DFT results

r2SCAN run on AgGaTeSe (I212121) finished: G-modulus = 17 GPa, tensile modulus = 46 GPa
HSE06 run on Hf3SiO8 (I-42m) finished: calculated energy band gap = 6.32 eV
LDA run on hafnium zirconium carbide HfZr2C3 (P-3m1) finished: formation energy per atom = -0.96 eV atom⁻¹
a fit to the RPA's screening (on r2SCAN's bands) run on Pm2SeO6 (P21/c) finished: inverse screening length = 1.41 Å⁻¹